## α-cristobalite SiO2(101) with 4.9 single silanols per nm², reaction O-Ru(C5H5)(CO)2* + H2O → O-Ru(OH)(CO)2* + CpH (co-reactant's ligand exchange; following O-H* + RuCpEt(CO)2 → O-Ru(C5H5)(CO)2* + C2H6; the grafted Ru is bonded to one O of the surface), 1.63 nm² cell
ωB97M-V//r²SCAN+rVV10 results
remark: r2SCAN+rVV10 missed its lab check on barriers
activation energy from the adsorbed state: 2.22 eV
transition-state energy relative to the separated reactants: 1.57 eV
backward barrier from the adsorbed products: 0.58 eV
energetic span δE, max(Ej − Ei) with state j after state i, desorption included: 3.36 eV

## H/Si(001)-(2×1), H-covered everywhere but the reaction site, reaction SiH2* → Si* + H2(g) (elimination from an adsorbed fragment; the group's H leaves with one of its own H atoms) bridging neighbouring atoms of two dimers in one row (Si and Si), in-plane supercell area 2.36 nm²
HSE06-D3(BJ)//r²SCAN+rVV10 results
remark: not checked against measurements
energy barrier: 2.00 eV
backward barrier from the adsorbed products: 0.70 eV